AcGe3 (space group R-3m), (10-14) surface by r2SCAN meta-GGA (remark: perhaps lowered by a distortion) => surface energy 0.54 J/m^2
TiRu3Al2 (space group P-3m1) by r2SCAN meta-GGA => heat of formation -0.81 eV atom⁻¹
rhombohedral Fe6Ga (space group R-3m), (01-12) facet by r2SCAN meta-GGA => surface energy 2.36 J/m^2
NaGeTaO5 (space group C2/c), ion: H, by: interstitial, directions: 1 by a learned potential (on structures that it relaxed and DFT didn't) => hydrogen interstitial migration energy along the most favorable pathway (machine-learning potential) 0.90 eV
FeBeSi (space group I4mm), (211) surface, no spin by r2SCAN meta-GGA (remark: may be polar) => surface energy 2.69 J/m^2
tetragonal Ba2WMoO8 (space group I-4) by r2SCAN meta-GGA => net spin moment 0.00 μB per atom
monoclinic La2CoHfO6 (space group P2_1/c) by r²SCAN+U (remark: without LO-TO splitting) => highest phonon wavenumber at q = 0 (without LO–TO splitting) 692 cm-1
orthorhombic HfSi (space group Cmcm), (111) facet by RPBE => RPBE molecular adsorption energy of NH3 -0.73 eV
La3Ga2CrO9 (space group P212121) by r2SCAN meta-GGA => highest magnetic moment on any atom 2.35 Bohr magnetons, net magnetization 0.00 T, magnetic energy difference ΔE = E_other − E_FM (lowest-energy other order) -27 meV per magnetic atom
Mo5Ga (space group P-3m1), (20-21) surface by r2SCAN meta-GGA => surface energy 2.77 J/m^2
trigonal KPtGa2 (space group P-3m1) by r²SCAN+rVV10 => heat of formation -0.46 eV atom⁻¹
tetragonal Ba2CuScO3Te (space group P4/nmm) by HSE06 hybrid DFT => theoretical band gap E_g 2.13 eV
tetragonal Y4Ag2Sb (space group I-42d), (101) facet by r²SCAN+rVV10 => surface energy 1.09 J/m^2
orthorhombic Y2S3 (space group Fddd) by HSE06 hybrid DFT => theoretical band gap E_g 2.67 eV [measured: Y2S3 (monoclinic, P21/m): band gap 2.58 eV]
rhombohedral B2SeS (space group R3m), interstitial H atom (H(i)) by the study of a defect (r²SCAN+rVV10, against HSE06's band edges) => mid-gap defect formation energy in the most favourable chemical-potential limit 2.37 eV
cubic Sr2AlSbO6 (space group Fm-3m), (100) facet by r2SCAN meta-GGA => surface energy 1.41 J/m^2
trigonal BaPaTaO6 (space group P312) by r2SCAN meta-GGA => modulus of rigidity (G) 33 GPa, E 88 GPa
cubic AgAl5Se4S4 (space group F-43m) by HSE06 hybrid DFT => theoretical band gap E_g 1.02 eV
monoclinic Li2Ta5Ru3Ir3Al2Sn3 (space group C2) by r2SCAN meta-GGA => modulus of rigidity (G) 98 GPa, E 252 GPa
monoclinic ZnBe2Te3 (space group Cc) by HSE06 hybrid DFT => theoretical direct band gap 3.14 eV, theoretical fundamental gap including spin–orbit effects 2.46 eV
orthorhombic Ca5Pd24Ag3 (space group Cmm2), (001) facet by r2SCAN meta-GGA => surface energy 1.41 J/m^2
Ni5Ge3 (space group R-3m), (10-14) surface, no spin by r2SCAN meta-GGA => surface energy 0.63 J/m^2
tetragonal CaMg4Se5 (space group I4/m) by r²SCAN+rVV10 => volume 21.4 A^3/atom
monoclinic K2H6C3(HCO3)2 (space group C2/c) by r²SCAN+rVV10 => net spin moment 0.00 μB per atom